DFT results

amorphous SiO₂ surface bearing 4.1 OH per square nanometre, etch step (*O)2SiF2 + HCl(g) + H2O(g) → (*O)SiClF2 + *OH + H2O(g) (HCl breaking the Si-O back bond, with H2O as the proton's relay; once the site has reacted with 1 HF), site with one Si atom initially bonded to two F (1.57, 1.58 Å) and two O (1.59, 1.61 Å), 1.45 nm² surface cell by r2SCAN+rVV10 (remark: one patch of a glass that a learned potential made; one site of one small amorphous model; the surface is metastable, as it has a lower form) => TS Bader partial charge on the reacting Si atom 3.32 e, TS Bader partial charge on the reacting Cl atom -0.76 e